DFT results

Sc$_{3}$Ir$_{2}$Cu [P4/mmm]
functional: r2SCAN
Drude plasma energy (mean over directions): 4.722 eV
Drude plasma energy (in the basal plane): 4.370 eV
Drude plasma energy (along c): 5.358 eV
resistivity times mean free path, ρλ (mean over directions): 13.74 10⁻¹⁶ Ω m²
resistivity times mean free path, ρλ (in the basal plane): 15.65 10⁻¹⁶ Ω m²
resistivity times mean free path, ρλ (along c): 11.04 10⁻¹⁶ Ω m²